Computed values

According to PBE+U, the lead nickel tantalum oxide Pb$_{3}$NiTa$_{2}$O$_{9}$ in Cm has a formation energy per atom of -2.4 eV per atom.
At the r2SCAN+rVV10 level, SnReS$_{2}$Se$_{2}$ in P3m1 (remark: doubtful: it includes the strain energy of another functional's geometry) shows a formation energy per atom of -0.2 eV per atom.
At the MACE-MPA-0 (machine-learned potential) level, the Mn-Fe-Pt-Pd compound MnFePtPd in P4mm (remark: not the ground state) shows a formation energy per atom of -0.2 eV per atom.
According to GGA-PBEsol, the gallium aluminum bismuth nitride Ga$_{3}$Al$_{3}$Bi$_{2}$N$_{4}$ in Cm has a formation energy per atom of -0.4 eV per atom.
According to PET-OMat-S (machine-learned potential), the hafnium zirconium nitride Hf$_{3}$ZrN$_{4}$ in Pm$\bar{3}$m has a formation energy per atom of -1.8 eV per atom.
According to PBE+U, KNa2NiO3 in Cmcm has a formation energy per atom of -1.4 eV per atom.
At the GGA-PBEsol level, AsSbO$_{4}$ in Pnna (remark: doubtful: it includes the strain energy of another functional's geometry) shows a formation energy per atom of -1.3 eV per atom.
At the SevenNet-l3i5 (machine-learned potential) level, SrAl2B2O7 in R32 shows a formation energy per atom of -2.9 eV per atom.
At the revPBE level, the barium hafnium lead oxide Ba$_{2}$HfPbO$_{6}$ in P4/mmm (remark: doubtful: it includes the strain energy of another functional's geometry) shows a formation energy per atom of -2.4 eV per atom.
At the r²SCAN level, the lead tin selenide PbSn$_{2}$Se$_{3}$ in P$\bar{3}$m1 shows a formation energy per atom of -0.5 eV per atom.
According to LDA, the W-Mo-Co compound WMo$_{3}$Co$_{4}$ in P$\bar{6}$m2 (remark: doubtful: it includes the strain energy of another functional's geometry) has a formation energy per atom of 0.2 eV per atom.
Experimentally, Y2O3 (Ia-3) has a formation enthalpy of -1905 kJ/mol (C-type). At the LDA level, cubic Y$_{2}$O$_{3}$ (remark: doubtful: it includes the strain energy of another functional's geometry) shows a formation energy per atom of -4.0 eV per atom.
According to PET-OMat-S (machine-learned potential), IrCuAl3 in P3m1 has a formation energy per atom of -0.6 eV per atom.
According to PBE+D3(BJ), TaPtAs2Cl2 in Pm has a formation energy per atom of -0.5 eV per atom.
According to GGA-PBEsol, the tungsten tantalum silicide WTa$_{3}$Si$_{4}$ in Pmm2 (remark: doubtful: it includes the strain energy of another functional's geometry) has a formation energy per atom of -0.3 eV per atom.
At the GGA-PBEsol level, the lithium titanium cobalt carbide LiTiCo$_{6}$C$_{2}$ in P4/mmm shows a formation energy per atom of -0.2 eV per atom.